Calculated properties

Formula  Space group  Theory  Remark  Result
TlCa5Ge9O24  P1  HSE06  -  enthalpy of formation -2.06 eV atom⁻¹
B2Hf2O7  P2_1/m, no. 11  HSE06  without LO-TO splitting  highest-frequency Γ mode without LO–TO splitting 1154 1/cm
Ba3O19V6  P1, no. 1  r²SCAN  -  mass density 3.95 g cm⁻³; energy above the lowest-energy combination of other phases 31 meV per atom; cohesive energy E_c 5.86 eV atom⁻¹
CNi6Zn2  P4/mmm, no. 123  r²SCAN  -  G 88 GPa; Young's modulus E 230 GPa
Zn3WN4  Pnma  HSE06  -  average volume per atom 12.7 Å3/atom
Fe5(BO3)4  P-1  r2SCAN+U  -  OH* binding free energy ΔG_OH 0.65 eV
Zr4CN3  P63/mmc  r²SCAN  -  enthalpy of formation -1.71 eV atom⁻¹
Ca3O13Sr2V3  P1, no. 1  HSE06  -  calculated smallest direct gap 3.91 eV
AlAs4K(103)  Pnma, no. 62  r²SCAN  -  specific surface energy 0.64 J/m2
N2OSr4  I4/mmm, no. 139  r²SCAN  -  largest site-resolved magnetic moment 0.45 Bohr magnetons; saturation magnetic polarisation J_s 0.11 T; absolute DOS spin polarization at E_F 62 %; energy of the lowest non-ferromagnetic order relative to the ferromagnetic state 39.9 meV per magnetic atom
Cd3(SH)S2Cl  P21/m  HSE06  -  calculated E_g 2.77 eV
Ir2LiV(111)  Fm-3m, no. 225  r2SCAN+rVV10  -  specific surface energy 3.35 J/m2